When La2C2Te in C2/m is calculated with r2SCAN meta-GGA, the ρ_calc is 6.00 g cm⁻³, the crystal binding energy relative to isolated atoms is 6.07 eV/atom and the electronic density of states at the Fermi level N(EF) is 0.391 per eV per atom.

When AlNi4Mn3 in P4/mmm is calculated with r2SCAN meta-GGA, the ρ_calc is 7.23 g cm⁻³, the E_hull (compound itself excluded from the hull) is 20 meV per atom, the crystal binding energy relative to isolated atoms is 4.36 eV/atom and the electronic density of states at the Fermi level N(EF) is 0.41 per eV per atom.

We ran r²SCAN+rVV10 on scheelite-type ZnCaF4 and found that its ρ_calc is 4.03 g cm⁻³, its E_hull (compound itself excluded from the hull) is 14 meV per atom and its crystal binding energy relative to isolated atoms is 4.68 eV/atom.

We ran r²SCAN+rVV10 on CrVF5 in C2/c and found that its ρ_calc is 3.71 g cm⁻³, its E_hull (compound itself excluded from the hull) is 55 meV per atom and its crystal binding energy relative to isolated atoms is 4.92 eV/atom.

We ran r2SCAN meta-GGA on Mo2AlRbO8 in P-3m1 and found that its ρ_calc is 3.58 g cm⁻³ and its crystal binding energy relative to isolated atoms is 5.64 eV/atom.

When Hf2SrO4F2 in Pbcn is calculated with r²SCAN+rVV10, the ρ_calc is 7.33 g cm⁻³, the E_hull (compound itself excluded from the hull) is 91 meV per atom and the crystal binding energy relative to isolated atoms is 7.08 eV/atom.

We ran r²SCAN+rVV10 on ScSbSe3 in Pnma and found that its ρ_calc is 5.11 g cm⁻³, its E_hull (compound itself excluded from the hull) is 5 meV per atom and its crystal binding energy relative to isolated atoms is 4.15 eV/atom.

When MnNiP in P-62m is calculated with DFT (PBE), the ρ_calc is 6.96 g cm⁻³, the E_hull (compound itself excluded from the hull) is -27 meV per atom, the crystal binding energy relative to isolated atoms is 4.60 eV/atom and the electronic density of states at the Fermi level N(EF) is 0.46 per eV per atom.